{"formula": "non-crystalline SiO2 with free OH at an areal density of 1.4 nm⁻²", "case": "etch step (*O)2Si(OH)2 + H2O(g) → (*O)Si(OH)3 + *OH (H2O breaking the Si-O back bond, with a neighbouring group of the surface as the proton's relay; once the site has reacted with 1 H2O), four-coordinate Si site, Si-O = 1.61/1.62/1.63/1.63 Å in the initial state, 1.63 Å bond dissociates, 1.45 nm² periodic cell", "xc": "r2SCAN+rVV10", "remark": "this method missed its lab check on barriers; one patch of a glass that a learned potential made; one site of one small amorphous model; the surface is metastable, as it has a lower form", "barrier height ΔE‡ above the adsorbed pre-reaction complex [eV]": 2.54, "barrier height relative to the separated reactants [eV]": 1.91, "reverse barrier [eV]": 2.14}
{"formula": "otherwise adsorbate-free Ge(001)-(2×1)", "case": "reaction SnH2* → Sn* + H2(g) (elimination from an adsorbed fragment; the group's H leaves with one of its own H atoms) bridging the two atoms of one dimer (Ge and Ge), periodic surface cell, 2.56 nm²", "xc": "RPBE//r2SCAN+rVV10", "remark": "not checked against measurements; the surface rearranged as it relaxed", "reaction barrier referenced to the starting point of the path [eV]": 0.75, "reverse barrier from the adsorbed products [eV]": 0.89}